Co [Fm-3m], fluorine interstitial migration, ferromagnetic, under 1 bar of F2, as if the solution stayed dilute and no compound formed | r2SCAN + harmonic transition-state theory on rescaled RPBE geometries and vibrations (remark: not checked against measurements; this functional tends to overestimate metals' moments) | log10 of the permeability in atoms/(m s) (100 °C) -5.1 | log10 of the permeability in atoms/(m s) (400 °C) 5.3 | log10 of the permeability in atoms/(m s) (800 °C) 10.2
surface reaction RuHCl3* + H* ⟶ RuCl3* + H2* on the Ru(0001) slab | harmonic transition-state theory on rev-vdW-DF2 (remark: this method missed its lab check on barriers; only an estimate, as no saddle converged; further bonds break past the saddle) | log10 of the forward rate constant in s⁻¹ (200 °C, per site at unit coverages) 2.7 | log10 of the forward rate constant in s⁻¹ (300 °C, per site at unit coverages) 5.1 | log10 of the forward rate constant in s⁻¹ (400 °C, per site at unit coverages) 6.8 | log10 of the backward rate constant in s⁻¹ (300 °C, per site at unit coverages) 11.3